{"formula": "LiGaPo2", "sg": "I-42d", "xc": "r2SCAN+rVV10", "density of states effective mass for electrons [m_e]": 0.13, "effective DOS N_c (T = 300 K) [per cm³]": 1.2e+18, "ΔE to next CB [eV]": 1.01, "hole effective mass m_h* [m_e]": 0.42, "effective hole mass for density of states calculations [m_e]": 0.43, "effective density of states for holes at room temperature [per cm³]": 7.1e+18}
{"formula": "Y2CoGe4", "sg": "Amm2", "xc": "r2SCAN meta-GGA", "4d orbital population per Y atom (occupied states)": 2.2, "mean energy of the filled yttrium 4d states measured from the Fermi level [eV]": -2.66, "3d orbital population per Co atom (occupied states)": 8.0, "mean energy of the filled cobalt 3d states measured from the Fermi level [eV]": -1.83, "4s orbital population per Ge atom (occupied states)": 1.4, "mean energy of the filled germanium 4s states measured from the Fermi level [eV]": -8.75}
{"formula": "Sr2Ag3ZnGa4", "sg": "P-4m2", "xc": "r2SCAN meta-GGA", "interband contribution to ε_2 at 3 eV": 4.7, "interband contribution to ε_2 at 5 eV": 4.3}
{"formula": "Hf2NiRu", "sg": "P4/mmm", "xc": "r2SCAN meta-GGA", "free-carrier plasma frequency [eV]": 3.44, "root-mean-square Fermi velocity [×10⁵ m/s]": 3.54, "ρ_0λ product [×10⁻¹⁶ Ω m²]": 16.8, "min. plasma freq. [eV]": 3.10, "highest plasma frequency ω_p in any direction [eV]": 4.04, "resistivity × MFP along the best axis [×10⁻¹⁶ Ω m²]": 12.5}